DFT results

SevenNet-l3i5 (machine-learned potential) run on Mg2GeSiN4 [#7], +1.5% [001] uniaxial strain finished: energy relative to the unstrained cell = 1.720 meV/atom, uniaxial stress, positive in tension = 3.220 GPa
CHGNet 0.3.0 (machine-learned potential) run on ordered Sn0.125Ge0.875 [#8], +2% equibiaxial strain in (001), other strain components zero finished: energy relative to the unstrained cell = 5.472 meV/atom, mean in-plane stress, positive in tension = 1.683 GPa
MACE-MPA-0+D3(BJ) (machine-learned potential) run on MgSiO3 [#155], +2.4% [1-100] uniaxial strain finished: energy relative to the unstrained cell = 4.349 meV/atom, uniaxial stress, positive in tension = 6.525 GPa
GGA-PBEsol run on SnSi3Ge4 [P-43m], +2% biaxial strain in the (001) plane finished: energy relative to the unstrained cell = 6.814 meV/atom, mean in-plane stress, positive in tension = 2.392 GPa
GGA-PBEsol run on Ga3AlN4 [Pm], -3% biaxial strain in the (001) plane, other dimensions held finished: energy relative to the unstrained cell = 31.27 meV/atom, mean in-plane stress, positive in tension = -15.74 GPa
PET-OMat-S (machine-learned potential) run on TiSiC2 [#156], biaxially strained by +2% in the (0001) plane finished: energy relative to the unstrained cell = 9.960 meV/atom, mean in-plane stress, positive in tension = 6.396 GPa
SevenNet-0 (machine-learned potential) run on SnGe2SiO8 [C2], -1.5% biaxial strain in the (100) plane finished: energy relative to the unstrained cell = 0.830 meV/atom, mean in-plane stress, positive in tension = -0.548 GPa
LDA run on SnSi5 [P3m1], +1% biaxial strain in the (0001) plane, other dimensions held finished: energy relative to the unstrained cell = 2.495 meV/atom, mean in-plane stress, positive in tension = 1.917 GPa
GGA-PBE run on Zr3Nb3C2N4 [#99], biaxially strained by -1.5% in the (001) plane (remark: doubtful) finished: energy relative to the unstrained cell = 12.25 meV/atom
rev-vdW-DF2 run on TaMoTe4 [#187], biaxially strained by -2.4% in the (0001) plane (remark: doubtful) finished: energy relative to the unstrained cell = 14.34 meV/atom
GGA-PBE run on KNaZn2F6 [Fm-3m], -1.5% uniaxial strain along [001] finished: energy relative to the unstrained cell = 1.164 meV/atom, uniaxial stress, positive in tension = -1.599 GPa
PET-OMAD-S (machine-learned potential) run on Hg2SeTe [P3m1], -1.2% uniaxial strain along [11-20] finished: energy relative to the unstrained cell = 0.445 meV/atom, uniaxial stress, positive in tension = -0.402 GPa